First-principles data

Cl_O defect in a-In-Ga-Zn-O with a cation ratio of In:Ga:Zn = 3:2:1, O site, first coordination shell in the undefected structure: 2 Ga (1.86, 1.95 Å) + 1 In (2.15 Å); DD-PBE0 (remark: a learned potential made the glass; not checked against measurements; one site in one model; includes a lasting rearrangement of the glass); Fermi level, counted upwards from the conduction band minimum, at which the ion takes two electrons and parts into a neutral O vacancy and a distant ion (charge +1): 0.71 eV
amorphous In-Ga mixed oxide with a molar In-to-Ga ratio of 1:5, O atom (bonded to 3 Ga; 3.60 Å from the defect) at interstitial H (charge +1; as a hydroxyl; nearest metals Ga at 2.3 Å, In at 2.6 Å, Ga at 2.7 Å, In at 2.9 Å and In at 2.9 Å); HSE06 on r2SCAN geometries (remark: such values missed their lab check; a learned potential made the glass); quadrupole coupling C_Q of ¹⁷O: 6.32 MHz